| Compound | Space group | System | Functional | Remark | Result |
|---|---|---|---|---|---|
| Ir3Co | I4/mmm | - | r²SCAN | - | energy of formation 0.00 eV per atom |
| ZrCo2Al5 | I4/mmm | - | r²SCAN | - | shear modulus 100 GPa; Young's modulus 239 GPa |
| Pt6Co5Si | P4/mmm | - | r²SCAN | the magnetic order is undecided | net moment 0.99 μB per atom |
| Sc3Y4S8 | I4/mmm | - | GGA-PBEsol | - | computed band gap 0.00 eV |
| Sc2GeO5 | P-1 | - | r²SCAN | - | net moment 0.00 μB per atom |
| AlS | R3m | - | rev-vdW-DF2 | - | energy of formation -0.96 eV per atom |
| Ag5CuV2O8 | P1 | gap: HSE06, wavelength: 589, thickness: 500 | an independent-particle absorption spectrum (r²SCAN, shifted to HSE06's gap) | - | computed height of the onset of absorption above the band gap 0.41 eV; refractive index at 589 nm 2.68; birefringence at 589 nm 0.216 |
| CuBa2Ra2AsS3 | P6_3/mmc | (11-28) facet | r²SCAN | - | surface energy 0.63 J/m² |
| NbNa2IO7 | Imma | - | r²SCAN | - | energy of formation -1.71 eV per atom |
| Al2Cr4O9 | P-3c1 | (01-13) surface | r²SCAN | - | surface energy 2.01 J/m² |
| bixbyite-type V2O3 | - | - | r²SCAN | - | mean surface energy of the equilibrium shape 1.04 J/m²; flatness of the equilibrium shape 1; elongation of the equilibrium shape 1; formation energy of a 5 nm particle -2.535 eV per atom |
| Sc35GeN32 | P4mm | - | r²SCAN | - | bulk modulus 180 GPa |